formula	symmetry	system	theory	result
La3InSiTe7	P63	-	r²SCAN	calculated Kane energy parameter of the lowest vertical band-to-band transition 0.00 eV
CuSbTeSe	P3m1	-	r²SCAN	calculated Kane energy parameter of the lowest vertical band-to-band transition 1.62 eV
LiLuMg12Se13S	P3m1	gap: G0W0, wavelength: 589, thickness: 500	r²SCAN	calculated Kane energy parameter of the lowest vertical band-to-band transition 0.01 eV
Ni7O8	Fm-3m	gap: G0W0, wavelength: 589, thickness: 500	r²SCAN	calculated Kane energy parameter of the lowest vertical band-to-band transition 0.13 eV
lithium oxalate	P21/c	gap: HSE06, wavelength: 589, thickness: 500	r²SCAN	calculated Kane energy parameter of the lowest vertical band-to-band transition 0.19 eV
GaSe	P-6m2	-	r²SCAN	calculated Kane energy parameter of the lowest vertical band-to-band transition 3.12 eV
Lu2CuFeO6	P21/c	-	r2SCAN+U	calculated Kane energy parameter of the lowest vertical band-to-band transition 0.31 eV; calculated absorption onset relative to the band gap 0.00 eV; birefringence at 589 nm 0.300; real refractive index (589 nm) 2.80
Cu2CdGeTe2Se2	C2	-	r²SCAN	calculated Kane energy parameter of the lowest vertical band-to-band transition 1.93 eV
ordered In1.2Ga0.8Te5	I-4	-	r2SCAN+rVV10	calculated Kane energy parameter of the lowest vertical band-to-band transition 1.14 eV
PdO2	Pnnm	gap: G0W0, wavelength: 248, thickness: 500	r2SCAN+rVV10	calculated Kane energy parameter of the lowest vertical band-to-band transition 0.07 eV
Sb4B2O9	P21	gap: HSE06, wavelength: 589, thickness: 500	r²SCAN	calculated Kane energy parameter of the lowest vertical band-to-band transition 0.00 eV
LiMgGa2AlTe4	P21/c	-	r2SCAN+rVV10	calculated Kane energy parameter of the lowest vertical band-to-band transition 0.72 eV
Zn2SnSeSCl4	Pmm2	-	r2SCAN+rVV10	calculated Kane energy parameter of the lowest vertical band-to-band transition 0.00 eV